Simulation summary

RuTeSe (space group P2$_{1}$3), temperature: 300, carriers: electrons, doping: 19; AMSET in r²SCAN with spin-orbit coupling; mobility of electrons at 300 K by AMSET 458 cm²/(V s); Seebeck coefficient with 10¹⁹ electrons per cm³ at 300 K by AMSET -177 μV/K; peak power factor with electrons at 300 K by AMSET 21.3 μW/(cm K²)
AgCu$_{2}$AsS$_{4}$ (space group Pmn2$_{1}$); HSE; volume 19.8 Å³/atom
LiBaSrOsO$_{6}$(110) slab (space group F$\bar{4}$3m); r²SCAN; work function 4.47 eV
Hf$_{2}$Zr$_{4}$SiBr$_{12}$(01$\bar{1}$) slab (space group P$\bar{1}$); r²SCAN+rVV10; surface energy 0.30 J/m2
Bi2Te3 (space group P-3c1); r²SCAN+D4; barrier to sliding 0.53 meV/Å²; barrier to sliding, at the harder gap if there are two 0.53 meV/Å²
MgAl2SiN4 (space group Pc), interstitial F; the study of a defect (r²SCAN, against HSE06's band edges, with one trapped carrier's self-interaction removed); defect's formation energy in mid-gap, under the growth that favours it 3.20 eV; mid-gap cost of interstitial F from its element -1.66 eV
lithium magnesium zinc sulfide (Li$_{8}$Mg$_{3}$Zn$_{3}$S$_{10}$) (space group Pmm2), P$_{\mathrm{S}}$; the study of a defect (r²SCAN, against HSE06's band edges); defect's formation energy in mid-gap, under the growth that favours it 1.29 eV; peak energy of the acceptor's emission 1.86 eV
Na3MnCr3S8 (space group R-3m); HSE; theoretical band gap 0.83 eV